{"compound": "Sn2Ge2Te3S3", "space_group": "P2_1", "method": "rVV10", "nearest-neighbor distance averaged over S atoms [Å]": 2.288, "nearest-neighbor distance averaged over Te atoms [Å]": 2.644}
{"compound": "Pb2Ge2S3Te3", "space_group": "Cm", "method": "DFT-LDA", "nearest-neighbor distance averaged over S atoms [Å]": 2.441}
{"compound": "Ag2P2Te3S3", "space_group": "Cm", "method": "GGA-PBE", "nearest-neighbor distance averaged over S atoms [Å]": 2.100, "nearest-neighbor distance averaged over Te atoms [Å]": 2.452}
{"compound": "wurtz-kesterite Ag2ZnSiS4", "method": "r²SCAN", "nearest-neighbor distance averaged over S atoms [Å]": 2.135}
{"compound": "LiSbS2", "space_group": "P2_1/m", "method": "GGA-PBE", "nearest-neighbor distance averaged over S atoms [Å]": 2.475}
{"compound": "Sb2Se2S", "space_group": "Pnma", "method": "PBE+D3(BJ)", "nearest-neighbor distance averaged over S atoms [Å]": 2.590}
{"compound": "Na4SiGeS6", "space_group": "Cm", "method": "GGA-PBE", "nearest-neighbor distance averaged over S atoms [Å]": 2.165}